Computed values

LaScO3 (space group P21/m) was studied in DFT-r2SCAN, where its shear modulus (Hill average) equals 47.63 GPa, its Young's modulus (Hill average) equals 123.5 GPa, its Poisson's ratio (Hill average) equals 0.297, its longitudinal speed of sound in a polycrystal equals 5.837 km/s and its transverse speed of sound in a polycrystal equals 3.137 km/s.

Ca2MgNSb (space group P4/mmm) was studied in DFT-PBEsol, where its shear modulus (Hill average) equals 55.79 GPa, its Young's modulus (Hill average) equals 131.2 GPa, its elastic constant C11 equals 140.2 GPa, its elastic constant C12 equals 17.00 GPa, its elastic constant C13 equals 39.36 GPa and its elastic constant C33 equals 136.3 GPa.

Ga4Al2As5Sb (space group No. 156) was studied in DFT-PBEsol, where its shear modulus (Hill average) equals 36.64 GPa, its Young's modulus (Hill average) equals 92.51 GPa, its elastic constant C11 equals 117.2 GPa, its elastic constant C12 equals 44.11 GPa, its elastic constant C13 equals 30.17 GPa and its elastic constant C33 equals 141.2 GPa.

IrGaGe (space group No. 216) was studied in SevenNet-l3i5 (machine-learned potential), where its shear modulus (Hill average) equals 8.52 GPa, its Young's modulus (Hill average) equals 25.07 GPa, its elastic constant C11 equals 149.8 GPa, its elastic constant C12 equals 143.1 GPa, its elastic constant C44 equals 15.60 GPa and its Poisson's ratio (Hill average) equals 0.471.

Al3PAsSb (space group C2221) was studied in PET-OMat-S+D3(BJ) (machine-learned potential), where its shear modulus (Hill average) equals 37.26 GPa, its Young's modulus (Hill average) equals 94.86 GPa, its Poisson's ratio (Hill average) equals 0.273, its Vickers hardness (empirical estimate) equals 5.626 GPa, its longitudinal speed of sound in a polycrystal equals 5.756 km/s and its transverse speed of sound in a polycrystal equals 3.216 km/s.

Within PET-OMat-S (machine-learned potential), Ir5Si (space group No. 65) is found to have a shear modulus (Hill average) of 117.8 GPa, a Young's modulus (Hill average) of 312.9 GPa, a Poisson's ratio (Hill average) of 0.329, a longitudinal speed of sound in a polycrystal of 4.893 km/s, a transverse speed of sound in a polycrystal of 2.472 km/s and an elastic Debye temperature of 340.7 K.

Within PET-OMAD-S (machine-learned potential), ZrCu2Ga (space group No. 123) is found to have a shear modulus (Hill average) of 48.48 GPa, a Young's modulus (Hill average) of 129.6 GPa, an elastic constant C11 of 173.4 GPa, an elastic constant C12 of 111.5 GPa, an elastic constant C13 of 113.3 GPa and an elastic constant C33 of 166.0 GPa.

TaGaAl2 (space group No. 139) was studied in PET-OMat-S (machine-learned potential), where its shear modulus (Hill average) equals 74.66 GPa, its Young's modulus (Hill average) equals 187.6 GPa, its elastic constant C11 equals 201.6 GPa, its elastic constant C12 equals 125.0 GPa, its elastic constant C13 equals 65.81 GPa and its elastic constant C33 equals 237.8 GPa.

BaSrIrGa (space group No. 160) was studied in PET-MAD-S 1.6 (machine-learned potential), where its shear modulus (Hill average) equals 7.22 GPa, its Young's modulus (Hill average) equals 19.71 GPa, its elastic constant C11 equals 67.94 GPa, its elastic constant C12 equals 38.68 GPa, its elastic constant C13 equals 5.78 GPa and its elastic constant C33 equals 24.74 GPa.

Within PET-MAD-S 1.6 (machine-learned potential), Ca2Ir2GaSi (space group No. 99) is found to have a shear modulus (Hill average) of 47.78 GPa, a Young's modulus (Hill average) of 112.9 GPa, an elastic constant C11 of 156.2 GPa, an elastic constant C12 of 34.21 GPa, an elastic constant C13 of 32.16 GPa and an elastic constant C33 of 65.94 GPa.

Ag2AlBO4 (space group I-4) was studied in SevenNet-0 (machine-learned potential), where its shear modulus (Hill average) equals 37.04 GPa, its Young's modulus (Hill average) equals 102.1 GPa, its elastic constant C11 equals 208.8 GPa, its elastic constant C12 equals 104.4 GPa, its elastic constant C13 equals 121.5 GPa and its elastic constant C33 equals 158.9 GPa.

Within PET-OMAD-S (machine-learned potential), BaO (space group No. 194) is found to have a shear modulus (Hill average) of 16.07 GPa, a Young's modulus (Hill average) of 44.21 GPa, an elastic constant C11 of 76.47 GPa, an elastic constant C12 of 63.58 GPa, an elastic constant C13 of 35.57 GPa and an elastic constant C33 of 110.4 GPa. Experiment gives BaO (rock salt, Fm-3m) a shear modulus of 36.7 GPa (280 K, adiabatic, Hill average of single-crystal constants, ultrasonic pulse).